Calculated properties

triclinic intermetallic La8Ru3Pt2 in P-1, neutral lanthanum-on-ruthenium antisite defect (LaRu) (7-fold site), 26-atom cell, from the pure elements / PBEsol / defect formation energy: 0.27 eV
K3NaP2O6F2 in P-3m1, neutral Na-on-K antisite (6-fold site), 42-atom cell, from the pure elements / LDA (remark: doubtful: it includes the strain energy of another functional's geometry) / defect formation energy: 0.72 eV